Calculated properties

germanium-I, Na at a substitutional site; r²SCAN with HSE06 band edges (remark: an unsure finite-size correction; such peaks were too low in GaN; this method missed its lab check on levels); luminescence band maximum for radiative capture of a hole by the defect with charge -3: 0.34 eV
ScAl7N8 (Cm, no. 8), Mg-for-Al substitution, ordered-alloy cell, site 2a, N coordination number 4, mean interatomic distance to these N atoms 1.91 Å; r²SCAN with HSE06 band edges + a polaron self-interaction correction (remark: such peaks were too low in GaN; this method missed its lab check on levels); luminescence band maximum for radiative capture of an electron by the defect with charge 0: 3.63 eV
HfZrO4 (HZO) (P-1, no. 2), B-for-Zr substitution, atomically ordered alloy; r²SCAN with HSE06 band edges + a polaron self-interaction correction (remark: such peaks were too low in GaN; this method missed its lab check on levels); luminescence band maximum for radiative capture of an electron by the defect with charge 0: 3.06 eV
tetragonal barium titanium oxide, Al-for-Ti substitution; r²SCAN with HSE06 band edges + a polaron self-interaction correction (remark: the perfect host is probably unstable at 0 K; a charge may not be stable; such peaks were too low in GaN; this method missed its lab check on levels); luminescence band maximum for radiative capture of an electron by the defect with charge 0: 1.80 eV
hexagonal lanthanum(III) oxide, Si-for-O substitution, 2d position, mixed 4 La + 3 O coordination, mean bond length 2.60 Å; r²SCAN with HSE06 band edges (remark: an unsure finite-size correction; such peaks were too low in GaN); luminescence band maximum for radiative capture of an electron by the defect with charge +5: 0.77 eV
corundum-type gallia, P-for-O substitution; r²SCAN with HSE06 band edges (remark: such peaks were too low in GaN; this method missed its lab check on levels); luminescence band maximum for radiative capture of a hole by the defect with charge -1: 2.23 eV
GaAl7N8 (Cm, no. 8), C-for-Ga substitution, atomically ordered alloy; r²SCAN with HSE06 band edges (remark: a charge may not be stable; such peaks were too low in GaN; this method missed its lab check on levels); luminescence band maximum for radiative capture of a hole by the defect with charge 0: 2.41 eV
baddeleyite (zirconium oxide), Mn interstitial defect; r²SCAN with HSE06 band edges (remark: a lower state may be missing; such peaks were too low in GaN); luminescence band maximum for radiative capture of an electron by the defect with charge +3: 1.92 eV
normal spinel magnesium aluminum oxide, Fe-for-Al substitution; r²SCAN with HSE06 band edges (remark: such peaks were too low in GaN; this method missed its lab check on levels); luminescence band maximum for radiative capture of a hole by the defect with charge -1: 3.52 eV
o-hafnium dioxide (Pca21, no. 29), Sc-for-Hf substitution; r²SCAN with HSE06 band edges + a polaron self-interaction correction (remark: a charge may not be stable; such peaks were too low in GaN; this method missed its lab check on levels); luminescence band maximum for radiative capture of an electron by the defect with charge 0: 4.02 eV
GeAsSe (Pnna, no. 52), H-for-Se substitution; r²SCAN+rVV10 with HSE06 band edges (remark: such peaks were too low in GaN; this method missed its lab check on levels); luminescence band maximum for radiative capture of a hole by the defect with charge -1: 1.01 eV
sphalerite zinc telluride, Al interstitial defect; r²SCAN+rVV10 with HSE06 band edges (remark: a lower state may be missing; the guest may have taken a host atom's site; such peaks were too low in GaN); luminescence band maximum for radiative capture of an electron by the defect with charge +2: 1.46 eV
cubic scandium(III) oxide, W-for-Sc substitution, lattice site of multiplicity 8 and Wyckoff letter a, bonded to 6 O, bond lengths averaging 2.12 Å; r²SCAN with HSE06 band edges (remark: such peaks were too low in GaN); luminescence band maximum for radiative capture of an electron by the defect with charge +3: 2.06 eV
tetragonal PbTiO3 (P4mm), interstitial N; r²SCAN with HSE06 band edges (remark: a lower state may be missing; such peaks were too low in GaN); luminescence band maximum for radiative capture of a hole by the defect with charge -1: 0.84 eV
Al7BN8 (Cm, no. 8), Ga-for-Al substitution, ordered alloy, Wyckoff position 4b, coordinated by 4 N at an average distance of 1.90 Å; r²SCAN with HSE06 band edges (remark: a charge may not be stable; such peaks were too low in GaN); luminescence band maximum for radiative capture of an electron by the defect with charge +1: 3.30 eV
alpha-calcium fluoride, Ni interstitial defect; r²SCAN with HSE06 band edges (remark: a lower state may be missing; an unsure finite-size correction; such peaks were too low in GaN); luminescence band maximum for radiative capture of an electron by the defect with charge +2: 2.83 eV